DFT results

Task: estimate the DFT-PBE result for LuNaSSe in I41md.
Answer: m$_{e}$* 0.37 m0

Q: What does DFT-PBE give for MnO2 in P42nm (+0.5% uniaxial strain along [110])?
A: The m$_{e}$* is 1.38 m0.

Q: What does DFT-PBE give for tetragonal ordered Hf$_{0.75}$Ti$_{0.25}$O$_{2}$ in I-42m, #121?
A: The m$_{e}$* is 3.01 m0.

Q: What does DFT-PBE give for calcite (calcium carbonate) (biaxially strained by +1.6% in the (0001) plane, cell otherwise fixed) (remark: doubtful)?
A: The m$_{e}$* is 1.80 m0.

In experiments on unstrained SrO (phase not stated), the electron mass is 0.54 m_e (600 to 700 K, Hall mobility).
Task: estimate the GLLB-SC result for cubic strontium oxide in Fm-3m, #225 (constrained to the BaO lattice).
Answer: m$_{e}$* 0.40 m0

Task: estimate the DFT-PBEsol result for rhombohedral YGaN$_{2}$ in R-3m, #166.
Answer: m$_{e}$* 0.40 m0

Q: What does GFN1-xTB (tight binding) give for WMoS2Se2 in P-6m2 (+1.5% uniaxial strain along [1-100], other dimensions held)?
A: The m$_{e}$* is 0.57 m0.

Q: What does r²SCAN+rVV10 give for monoclinic AlB$_{3}$N$_{4}$ in C2/m, #12 (+1% biaxial strain parallel to (001))?
A: The m$_{e}$* is 0.84 m0.

Task: estimate the DFT-PBEsol result for monoclinic GaAl$_{3}$P$_{3}$As in Cm, #8 (remark: doubtful).
Answer: m$_{e}$* 0.33 m0

Task: estimate the DFT-r2SCAN result for monoclinic K$_{2}$SnGeCl$_{6}$ in Pm, #6 (biaxially strained by +1.5% in the (100) plane, cell otherwise fixed).
Answer: m$_{e}$* 1.67 m0

Q: What does DFT-PBE give for rhombohedral BaFe$_{2}$HfO$_{6}$ in R3, #146 (+2% biaxial strain parallel to (10-10)) (remark: doubtful)?
A: The m$_{e}$* is 8.12 m0.

Q: What does optB88-vdW give for tetragonal strontium peroxide in I4/mmm, #139 (constrained to the BaO$_{2}$ lattice)?
A: The m$_{e}$* is 0.92 m0.

Task: estimate the LDA+U result for CSiO4 in P21.
Answer: m$_{e}$* 0.74 m0

Task: estimate the DFT (LDA) result for monoclinic aluminum niobate in C2/m, #12 (constrained to the GaNbO$_{4}$ lattice) (remark: doubtful).
Answer: m$_{e}$* 1.40 m0

Q: What does DFT-PBEsol give for HfGeZrTiO8 in I-4?
A: The m$_{e}$* is 2.37 m0.

Task: estimate the DFT (LDA) result for double perovskite strontium magnesium tungstate in I4/m, #87.
Answer: m$_{e}$* 1.16 m0

Q: What does DFT (LDA) give for CaAl2HfO6 in R32?
A: The m$_{e}$* is 0.76 m0.

Task: estimate the PW91 result for trigonal ordered Cd$_{0.5}$Zn$_{0.5}$S in P3m1, #156.
Answer: m$_{e}$* 0.15 m0

Q: What does mBJ give for rhombohedral ordered Cd$_{0.2}$Mg$_{0.8}$S in R3m, #160?
A: The m$_{e}$* is 0.39 m0.

Task: estimate the DFT-r2SCAN result for AgSbOS in P3m1.
Answer: m$_{e}$* 0.93 m0

Q: What does DFT-r2SCAN give for tetragonal Cd$_{2}$ZnS$_{3}$ in I-4m2, #119 (uniaxially strained by +3% along [100])?
A: The m$_{e}$* is 0.16 m0.

Q: What does PBE+D2 give for Be3CS in P3m1 (remark: doubtful)?
A: The m$_{e}$* is 0.37 m0.

Task: estimate the mBJ result for orthorhombic Ge$_{5}$Si in Imm2, #44 (biaxially strained by +1.5% in the (001) plane, cell otherwise fixed) (remark: doubtful).
Answer: m$_{e}$* 0.15 m0

Task: estimate the WC result for Sc4InN5 in C2/m.
Answer: m$_{e}$* 0.40 m0